When a freestanding (101)-oriented tetragonal Hf0.5Zr0.5O2 (P42/nmc) thin film with a thickness of 6 cation layers (indexed on a 3.6 × 3.6 × 5.2 Å cell, Hf and Zr in alternate planes, bare, doped with 1 La for Hf and 1 F for O per 45 Å² cell, dopants in the outermost cation layer) is calculated with r2SCAN+rVV10 (remark: not checked against measurements; the doped film is only metastable), the nearest La–F separation is 3.61 Å and the average change in the vectors between bonded atoms far from any dopant is 0.01 Å.